When Na2BaGeO4 [I-42m] is calculated with HSE06, the volume is 14.8 Å³ per atom.